First-principles data

At the PET-OMAD-S (machine-learned potential) level, an In₂AlSb₃(11-20) slab [P3m1] (4.5 Å thick film) shows a specific surface energy of 0.42 J/m^2.
At the MACE-MPA-0 (machine-learned potential) level, an orthorhombic iron tetraboride(010) slab (13.2 Å thick film) shows a specific surface energy of 3.06 J/m^2.
At the DFT-PBE level, the (110) surface of HfTiC2 [P4/mmm] (4.5 Å film) (remark: doubtful: it includes the strain energy of another functional's geometry) shows a specific surface energy of 1.70 J/m^2.
According to SCAN, a dhcp aluminum(0001) slab [P6₃/mmc] (11.8 Å thick film) has a specific surface energy of 0.95 J/m^2. Measurements on Al (Fm-3m) find a mean surface energy of 1.1 J/m² (300 K, approximate).
According to PET-OMat-S (machine-learned potential), a fcc copper(110) slab (8.9 Å thick film) has a specific surface energy of 1.71 J/m^2. In the lab, Cu (fcc, Fm-3m) shows a mean surface energy of 1.7 J/m².
According to DFT-PBE, the (110) surface of Mo [Im-3m] (13.4 Å film) has a specific surface energy of 2.81 J/m^2. Experimentally, Mo (Im-3m) has a mean surface energy of 2.6 J/m².
At the DFT (LDA) level, a calcium cyanamide(11-20) slab [R-3m] (5.6 Å thick film) (remark: doubtful: it includes the strain energy of another functional's geometry) shows a specific surface energy of 0.88 J/m^2.
According to SevenNet-l3i5 (machine-learned potential), a Hf₂CN(100) slab [C2/m] (4.9 Å thick film) has a specific surface energy of 2.98 J/m^2.
According to DFT-PBEsol, a germanium dioxide(001) slab [I4₁/amd] (11.4 Å thick film) has a specific surface energy of 1.89 J/m^2.
At the DFT-PBEsol level, a NiCu₂(100) slab [Immm] (3.7 Å thick film) shows a specific surface energy of 2.23 J/m^2.
According to PW91, the (001) surface of β-SbO2 [C2/c] (9.2 Å film) (remark: doubtful: it includes the strain energy of another functional's geometry) has a specific surface energy of 1.28 J/m^2.
At the MACE-MPA-0 (machine-learned potential) level, a CdAl₂HfO₆(11-20) slab [P-3m1] (5.1 Å thick film) shows a specific surface energy of 0.78 J/m^2.
At the MACE-MPA-0 (machine-learned potential) level, the (110) surface of PdAu [Pm-3m] (11.4 Å film) shows a specific surface energy of 1.10 J/m^2.
At the PET-OMAD-S (machine-learned potential) level, the (11-20) surface of WC-type NbN [P-6m2] (8.8 Å film) shows a specific surface energy of 2.82 J/m^2.
According to SevenNet-l3i5 (machine-learned potential), an ordered Sn₀.₅Ge₀.₅O₂(001) slab [P2₁/c] (5.0 Å thick film) has a specific surface energy of 1.02 J/m^2.
According to DFT-PBE, a gallium antimonide(100) slab [I-4m2] (8.3 Å thick film) has a specific surface energy of 0.35 J/m^2.
According to DFT-PBEsol, the (001) surface of HfSnO4 [P21/c] (10.8 Å film) (remark: doubtful: it includes the strain energy of another functional's geometry) has a specific surface energy of 1.50 J/m^2.
According to DFT-PBEsol, an A-lanthanum oxide(0001) slab (6.0 Å thick film) has a specific surface energy of 0.77 J/m^2.
At the r2SCAN+rVV10 level, the (100) surface of GaAl4P5 [Imm2] (7.8 Å film) shows a specific surface energy of 1.13 J/m^2.
At the MACE-MPA-0 (machine-learned potential) level, an ordered GaP₀.₄As₀.₆(010) slab [Cm] (7.9 Å thick film) shows a specific surface energy of 0.61 J/m^2.
According to PW91, the (100) surface of ZrO2 [P42/nmc] (9.0 Å film) (remark: doubtful: it includes the strain energy of another functional's geometry) has a specific surface energy of 1.42 J/m^2. Measurements on ZrO2 (tetragonal, P42/nmc) find a mean surface energy of 0.9 J/m² (powder, nanostructure, surface enthalpy, nanocrystalline, area from XRD crystallite size, oxide melt solution calorimetry).
At the DFT-r2SCAN level, a CdScInO₄(11-20) slab [R3m] (3.5 Å thick film) shows a specific surface energy of 0.97 J/m^2.
At the DFT-PBEsol level, a ZrMoP(10-10) slab [P-62m] (17.9 Å thick film) shows a specific surface energy of 2.48 J/m^2.
At the MACE-MPA-0 (machine-learned potential) level, the (010) surface of WMo [Cmmm] (4.5 Å film) shows a specific surface energy of 2.82 J/m^2.